The (11-20) surface of LiBa2AgP2 (P-6m2, #187) (6.7 Å thick film) was studied in r²SCAN, where its ionization energy equals 2.82 eV.
Within HSE06, Bi substituting for Cu in a sheet of Cu2CrSe4 (1 in 8) is found to have an ionization energy of 5.50 eV.
Within HISS+SOC, a film with its surfaces parallel to the (110) planes of Cs2RbScF6 (about 13 Å thick, orientation given in the ordered crystal's axes, with hydrogen in place of the outermost fluorine) is found to have an ionization energy of 5.73 eV.
The (010) surface of Rb2ZrCl4Br2 (C2/m, #12) (3.6 Å thick film) was studied in r²SCAN+SOC, where its ionization energy equals 7.09 eV.
The (001) surface of Cu2HfS2Se (C2/m, #12) (6.6 Å thick film) was studied in r²SCAN, where its ionization energy equals 4.48 eV.
The (11-20) surface of Mg2CdHgTe4 (P3m1, #156) (11.4 Å thick film) was studied in HISS, where its ionization energy equals 6.03 eV.
Within HSE06, the (100) surface of InGaS2 (P21/m, #11) (12.7 Å thick film) is found to have an ionization energy of 5.46 eV.
The (110) surface of Al2AsBi (I-42d, #122) (10.6 Å thick film) was studied in TPSS, where its ionization energy equals 4.80 eV.
Within rMS-RPBEl, the (110) surface of Fr2Te3 (Cmc21, #36) (6.9 Å thick film) is found to have an ionization energy of 3.88 eV.
Within r²SCAN, the (100) surface of TlHBr2 (I4/mcm, #140) (11.0 Å thick film) is found to have an ionization energy of 6.30 eV.
A 2D sheet of Pt2S3Se (Cm, #8) (N = 2 layers) was studied in r²SCAN+D3(BJ) (remark: doubtful), where its ionization energy equals 6.14 eV.
Within HSE03, the (001) surface of Ba2MnO4 (I4/mmm, #139) (13.1 Å thick film) (remark: not the ground state) is found to have an ionization energy of 3.67 eV.